First-principles data

cubic TiPbO3 (space group Pm-3m), started as Pm-3m / SevenNet-l3i5 (machine-learned potential) / ΔE (vs. I4/m phase) 35.72 meV/atom